The reaction Si-F + HF → Si-F + HF of one molecule with one Si-F bond in FSG dielectric (SiOF) with [F] = 7 at.% (Si₃₆F₈O₆₈) (at one 1.58 Å bond picked for a low transition state, with the attacked Si bonded to F at 1.58, O at 1.60, O at 1.61 and O at 1.61 Å, and the leaving F to Si at 1.58 Å, the 1st of 2 such) was studied in rev-vdW-DF2 on r2SCAN+rVV10 geometries (remark: barely checked against measurements; the glass is a bond-switching model; probably about 0.2 eV too low, to judge by coupled cluster on molecules), where its ΔE‡ (relative to the separated gas molecule and glass) equals 0.95 eV and its activation energy E_a from the lowest-energy pre-reaction state at the bond equals 1.28 eV.
Within transition-state theory on HSE06-D3(BJ)//r2SCAN+rVV10 with a ωB97M-V cluster correction, the etch step (*O)3SiF + PF5(g) → (*O)2SiF2 + *OPF4 (PF5 breaking the Si-O back bond) on α-cristobalite SiO2(101) with 4.9 single silanols per nm² (1.63 nm² cell) (remark: r2SCAN+rVV10 missed its lab check on barriers) is found to have a log base 10 of the number of barrier crossings per second per open site from the gas at 25 °C and 1 Torr of -15.3, a log base 10 of the number of barrier crossings per second per open site from the gas at 250 °C and 1 Torr of -8.8, a log base 10 of the number of barrier crossings per second per open site from the gas at 600 °C and 1 Torr of -5.2, a log10 of the rate constant in s⁻¹ for reaction from the adsorbed state at 25 °C of -8.8, a log10 of the rate constant in s⁻¹ for reaction from the adsorbed state at 250 °C of -0.7 and a log10 of the rate constant in s⁻¹ for reaction from the adsorbed state at 600 °C of 3.7.
Within B3LYP-D4/C-PCM, the transition state of the second step of aqueous silicon–nitrogen bond cleavage by H₃PO₄ in the silicon nitride model compound Si(NH₂)₂F–NH₂ (3 further explicit waters, etchant at 1 mol/L, associative path; at this point: H transfer) is found to have a silicon–nitrogen separation along the bond to the leaving group of 1.970 Å and an absolute value of the imaginary frequency of 377 1/cm.
Within r2SCAN+rVV10//rev-vdW-DF2, the reaction MoF6* → MoF5* + F* on Si-terminated tetragonal MoSi2(112) (remark: the same calculation in rev-vdW-DF2 missed its lab check; the saddle is mainly another motion than the bond's breaking) is found to have an activation barrier relative to the adsorbed reactant of 0.43 eV and a transition-state energy referenced to the vapour-phase reactant of -2.73 eV.
An O atom (neighbours Ga at 1.86 Å (which has 4 O), Zn at 1.96 Å (4 O), Zn at 1.97 Å (4 O), Zn at 2.49 Å (5 O); 2.42 Å from the defect) at an O vacancy (charge +1; the missing O was bonded to 2 Ga and 1 Zn; nearest metals Zn at 1.8 Å, Ga at 1.9 Å, Ga at 2.3 Å, Zn at 2.8 Å and Ga at 3.4 Å) in amorphous GaZnO_x (Ga/Zn = 1/2) was studied in LAK on r2SCAN geometries (remark: a learned potential made the glass; it may ionize in a larger cell; this form is never the stable one in HSE06), where its l = 0 component of the spin population in the atom's PAW augmentation sphere equals 0.011 electrons and its l = 1 projected spin population in the atom's PAW augmentation sphere equals 0.086 electrons.
Within r2SCAN+rVV10, the reaction [C3H4F3S]* + MoO2Cl2 → Cl* + [C3H4F3S]MoO2Cl at a full inhibitor layer of CF3C2H4SH (bound by CF3C2H4SH + OH* → C3H4SF3* + H2O; 2.7 per nm²), less one molecule per cell, on a-Al₂O₃ with an OH site density of 7.2 sites/nm² (1.11 nm² surface unit cell) (remark: an unconfirmed saddle; one patch of a glass that a learned potential made; other bonds change too; the slab has a lower form) is found to have an atoms-in-molecules (AIM) charge of the reacting Al atom at the transition state of 2.58 e, an atoms-in-molecules (AIM) charge of the reacting S atom at the transition state of -0.35 e, an atoms-in-molecules (AIM) charge of the reacting Mo atom at the transition state of 2.39 e and an atoms-in-molecules (AIM) charge of the reacting Cl atom at the transition state of -0.70 e.
wurtzite-type AlN with lanthanum on 16.7% of the cation sites, filling adjoining basal planes sequentially (unstrained single-domain Al₄₀La₈N₄₈ supercell) was studied in r2SCAN+rVV10 (remark: not checked against measurements), where its elastic tensor component C11 equals 285 GPa, its elastic tensor component C12 equals 120 GPa, its elastic tensor component C13 equals 104 GPa, its elastic tensor component C33 equals 282 GPa and its elastic tensor component C44 equals 16 GPa.
Within r2SCAN meta-GGA, C on O's site next to Ga on In's site in bixbyite In2O3 (Ia-3) (charge +2, on the In site with 6 O at 2.13 to 2.23 Å) is found to have an average partial charge from Bader analysis of 3 oxygen atoms 2.2 Å away from the defect center of -1.29 e, a Bader partial charge q on one oxygen atom lying 2.3 Å from the defect center of -1.30 e, a Bader partial charge q on one oxygen atom lying 2.9 Å from the defect center of -1.29 e, a Bader partial charge q on one indium atom lying 3.0 Å from the defect center of 1.58 e, a Bader partial charge q on one indium atom lying 3.1 Å from the defect center of 1.75 e and a Bader partial charge q on one indium atom lying 3.3 Å from the defect center of 1.64 e.
an unsupported 8-cation-layer (110) slab cleaved from ferroelectric o-HfO₂ (Pca21) (polar axis ∥ c, double-sided H₂O adsorption at 1 per 36 Å² per face) was studied in one-shot HSE06 on r2SCAN+rVV10 orbitals and geometries (remark: not checked against measurements; sensitive to the arrangement of H; the k-mesh can miss a band edge), where its EA (bulk band edge, mean of both faces) equals 0.99 eV.
Within ωB97M-V//ωB97X-D3(BJ), the gas-phase dissociative ionization e⁻ + MoMe(CO) → MoMe⁺ + CO + 2 e⁻ (remark: not checked against measurements) is found to have a thermochemical threshold at 0 K of 8.08 eV.
Within r2SCAN meta-GGA, a Ga atom (bonded to 4 O; 2.27 Å from the defect) at interstitial H (charge +1; as a hydroxyl; nearest metals Ga at 2.3 Å, Ga at 2.3 Å, Zn at 2.4 Å, Zn at 2.5 Å and In at 2.6 Å) in amorphous In-Ga-Zn oxide (In:Ga:Zn = 2:2:1) (remark: such values missed their lab check; a learned potential made the glass; includes a lasting rearrangement of the glass) is found to have a ⁷¹Ga C_Q of 17.4 MHz and an EFG tensor asymmetry of 0.76.
Within r2SCAN meta-GGA, a freestanding 3.14-nm-thick (100)-oriented thin film of IrAl (Pm3̄m) (atomic layers: 21, termination: Al on both faces) (remark: not checked against measurements; magnetic here, unlike the bulk, perhaps spuriously) is found to have an energy per atom relative to the bulk crystal at 0 K (excess atoms referenced to Al metal) of 0.087 eV per atom and an E_excess/A_nominal at 0 K (surplus atoms vs. metallic Al) of 1.64 J/m^2.
Within ωB97M-V/SMD//B3LYP-D4, the aqueous cleavage of the Si-O bond of SiH3-OSiH3 (a cluster model of hydrogen silsesquioxane) by F⁻ (3 further explicit waters, etchant at 1 mol/L, associative path) (remark: this method missed its lab check; rough, as its top isn't a saddle) is found to have a Gibbs free energy barrier at 25 °C (largest rise from the reactants or any preceding minimum) of 68.2 kJ/mol, a base-10 logarithm of the per-bond Eyring rate in s⁻¹ at 25 °C and an etchant concentration of 1 mol L⁻¹ of 0.8 and a log_10 of the per-bond second-order Eyring rate constant (M⁻¹ s⁻¹) at 25 °C in the dilute limit of 0.8.
the reaction Pt(CH3)2(CO)2(g) → Pt(s) + 2 CO(g) + 2 CH3(g) was studied in ωB97M(2) with measured sublimation enthalpies (remark: the same calculation in ωB97M-V missed its lab check), where its ΔH_rxn(298 K) equals 3.36 eV.
an isolated neutral He–As atom pair (collision: head-on, energy: CM frame, electronic state: lowest found) was studied in scalar-relativistic Hartree-Fock (remark: not checked against measurements), where its distance of closest approach r_0 at E = 1 eV equals 2.063 Å, its distance of closest approach r_0 at E = 3 eV equals 1.631 Å, its distance of closest approach r_0 at E = 10 eV equals 1.094 Å, its distance of closest approach r_0 at E = 30 eV equals 0.837 Å, its distance of closest approach r_0 at E = 100 eV equals 0.594 Å and its distance of closest approach r_0 at E = 300 eV equals 0.3889 Å.
RhSn₂ (Cmce) (r²SCAN geometry, b < c < a setting) was studied in r2SCAN with spin–orbit coupling, where its (ρ₀λ)_a, constant mean free path equals 74.9 ×10⁻¹⁶ Ω m², its resistivity–mean free path product for transport along b, constant-λ approximation equals 16.9 ×10⁻¹⁶ Ω m², its (ρ₀λ)_c, constant mean free path equals 16.8 ×10⁻¹⁶ Ω m² and its product of bulk resistivity and electron mean free path ρ_0λ (constant λ, conductivity averaged over directions) equals 22.7 ×10⁻¹⁶ Ω m².